Formula	Symmetry	Functional	Remark	Mixing energy relative to InGa3P2Sb2 and InGa3As2Sb2 in the P-4m2 structure [meV per atom]
orthorhombic InGa3AsPSb2	I2_12_12_1	vdW-DF3-opt2	doubtful: it includes the strain energy of another functional's geometry	-0.042